DFT results

Q: What does r2SCAN give for Zn2SnO4 (P4122) doped with 3.1×10^21 cm^-3 Ga on Zn sites (12.5% substitution) (periodic supercell, dopant charge state q = 0, site next to 6 O, undoped r2SCAN cell parameters, site point group 2, SOC not included) (remark: not checked against measurements; another form is close in energy, and other methods may prefer it)?
A: The Fermi level above the conduction band edge (undoped host with as many electrons in rigid bands) is 1.912 eV and the density of states at the Fermi level (undoped host with as many electrons in rigid bands) is 3.6e+21 per eV per cm³.